Simulation summary

Crystal & Space group & Case & Method & Calculated bandgap energy [eV] \\
\hline
ZrReSi & P-62m & - & DFT (r2SCAN) & 0.00 \\
Mg2Ti3O8 & P63mc & - & hybrid DFT (HSE06) & 4.39 \\
BiSbCl8 & P-1 & - & hybrid DFT (HSE06) & 2.99 \\
Li2SnV2O6 & Pnma & - & r²SCAN+U & 1.42 \\
LiAlH4 & Cmmm & - & r²SCANh & 3.72 \\
AuSe3 & P2/c & no spin & optB86b-vdW & 0.00 \\
TaV2C2 & I4/mmm & - & DFT (r2SCAN) & 0.00 \\
B2 ScIr & - & - & DFT (r2SCAN) & 0.00 \\